First-principles data

When SnLiRbCl$_{6}$ [P312] (+1.6% biaxial strain in the (0001) plane) is calculated with PET-OMat-S+D3(BJ) (machine-learned potential) (remark: without LO-TO splitting), the highest zone-center phonon frequency is 306 cm⁻¹.
We ran r2SCAN on rubidium hexachlorotitanate [R-3] (on the lattice of Rb2ZrCl6) (remark: without LO-TO splitting) and found that its highest zone-center phonon frequency is 324 cm⁻¹.
We ran HISS on ZnHgTe$_{2}$ [I-42d] (at 4.5 GPa) (remark: without LO-TO splitting) and found that its highest zone-center phonon frequency is 213 cm⁻¹.
We ran MACE-MPA-0 (machine-learned potential) on TiSc$_{4}$N$_{4}$ [I4/m] (remark: without LO-TO splitting) and found that its highest zone-center phonon frequency is 565 cm⁻¹.
We ran SevenNet-l3i5 (machine-learned potential) on Sc2TiGa [P4/mmm] (remark: without LO-TO splitting) and found that its highest zone-center phonon frequency is 220 cm⁻¹.
When Sn$_{4}$Se$_{2}$STe [Cmmm] is calculated with PBEsol (remark: without LO-TO splitting), the highest zone-center phonon frequency is 160 cm⁻¹.
We ran PBEsol on Ag2SnSTe2 [Cmc21] (remark: without LO-TO splitting) and found that its highest zone-center phonon frequency is 273 cm⁻¹.
We ran HSE06 on In$_{4}$K [I4/mmm] (remark: without LO-TO splitting) and found that its highest zone-center phonon frequency is 163 cm⁻¹.
We ran PET-OMat-S+D3(BJ) (machine-learned potential) on lithium niobite [P6$_{3}$/mmc] (-2% biaxial strain in the (10-10) plane) (remark: without LO-TO splitting) and found that its highest zone-center phonon frequency is 718 cm⁻¹.
We ran PET-OMAD-S+D3(BJ) (machine-learned potential) on Cd3Hg2Se5 [R3m] (on the lattice of Cd3Hg2S5) (remark: without LO-TO splitting) and found that its highest zone-center phonon frequency is 242 cm⁻¹.
We ran SevenNet-0 (machine-learned potential) on SnCu$_{2}$ZnTe$_{3}$Se [Cm] (remark: without LO-TO splitting) and found that its highest zone-center phonon frequency is 176 cm⁻¹.
When Sn$_{8}$Au$_{2}$PdNi [I4/mmm] is calculated with MACE-MPA-0 (machine-learned potential) (remark: without LO-TO splitting), the highest zone-center phonon frequency is 142 cm⁻¹.
We ran r2SCAN on In2AlGaS4 [I-42m] (remark: without LO-TO splitting) and found that its highest zone-center phonon frequency is 458 cm⁻¹.
We ran PBEsol on scandium tantalate [C2/c] (-1.2% biaxial strain in the (001) plane) (remark: without LO-TO splitting) and found that its highest zone-center phonon frequency is 817 cm⁻¹.
We ran r2SCAN on GaAl$_{2}$Ag$_{3}$Sc$_{3}$Li$_{3}$ [Imm2] (+1% biaxial strain in the (001) plane) (remark: without LO-TO splitting) and found that its highest zone-center phonon frequency is 394 cm⁻¹.
When GaRhS [Pmn2$_{1}$] (+2% uniaxial strain along [010]) is calculated with PBEsol (remark: without LO-TO splitting), the highest zone-center phonon frequency is 403 cm⁻¹.